Simulation summary

| compound | symmetry | method | bulk modulus B [GPa] |
|---|---|---|---|
| AlCd2AsS2 | No. 31 | r2SCAN+rVV10 | 66 |
| Al15Fe32V16Si | No. 229 | DFT (r2SCAN) | 242 |
| K4AgCuSiF12 | I41md | r2SCAN+U+rVV10 | 37 |
| FeB3 | No. 11 | DFT (PBEsol) | 295 |
| SnZrN2 | No. 160 | r2SCAN+rVV10 | 59 |
| Sr2GaCrPO3 | P4/nmm | DFT (r2SCAN) | 99 |
| BiMg3LiTe2 | No. 31 | r2SCAN+rVV10 | 37 |
| CoCrErSi2 | No. 129 | DFT (PBEsol) | 146 |
| metaboric acid | No. 29 | DFT (r2SCAN) | 78 |
| NbP2Se6 | No. 1 | r2SCAN+rVV10 | 20 |
| ReZrN2 | No. 62 | DFT (PBEsol) | 309 |
| silicon(II) sulfide | No. 53 | r2SCAN+rVV10 | 33 |
| GaFe3Ti3Si2 | No. 189 | DFT (r2SCAN) | 146 |
| TiNb5Mn9Sn5 | I-4 | DFT (r2SCAN) | 113 |
| Fe4MgP2 | No. 58 | DFT (r2SCAN) | 125 |
| Mo3V4O19 | No. 11 | r2SCAN+rVV10 | 66 |
| Cr3ScTe6 | No. 163 | r2SCAN+rVV10 | 45 |
| CaMg2VO4 | R-3m | r2SCAN+U | 154 |
| Cr5Nb2W2O18 | P42nm | r2SCAN+U | 232 |
| MoV2O5 | No. 15 | r2SCAN+U | 204 |
| Mo3Mg2O8 | No. 186 | r2SCAN+U | 179 |
| Cr3Ti3Ge2Si | No. 189 | DFT (r2SCAN) | 128 |
| GaIn3Fe3MnO12 | No. 194 | r2SCAN+U | 190 |
| Cs6TeS | Imm2 | r2SCAN+rVV10 | 7 |